{"formula": "Nb3Ru3CN5", "sg": "P4mm, no. 99", "xc": "DFT-PBEsol", "density [g/cm³]": 9.102, "mean distance to the nearest neighbour [Å]": 2.119, "lattice constant a [Å]": 3.030, "lattice constant c [Å]": 13.20, "mean distance from the Ru site to its 6 nearest neighbours [Å]": 2.158}
{"formula": "Ru2Sr3O5Br2", "sg": "I4/mmm, no. 139", "xc": "DFT-PBEsol", "density [g/cm³]": 5.832, "mean distance to the nearest neighbour [Å]": 2.329, "lattice constant a [Å]": 3.960, "mean distance from the Ru site to its 5 nearest neighbours [Å]": 1.987}
{"formula": "TmP", "sg": "Fm-3m", "expt.": "density 7.669 g/cm³ (X-ray), a = 5.573 Å (NaCl type)", "xc": "DFT-PBEsol", "remark": "not the ground state", "density [g/cm³]": 7.836, "mean distance to the nearest neighbour [Å]": 2.767, "lattice constant a [Å]": 5.534, "mean distance from the P site to its 6 nearest neighbours [Å]": 2.767}
{"formula": "tetragonal BaO2", "expt.": "density 5.43 g/cm³ (tetragonal), a = 5.351 Å (tetragonal)", "xc": "DFT (r2SCAN)", "density [g/cm³]": 5.651, "mean distance to the nearest neighbour [Å]": 1.889, "lattice constant a [Å]": 3.809, "mean distance from the Ba site to its 10 nearest neighbours [Å]": 2.773}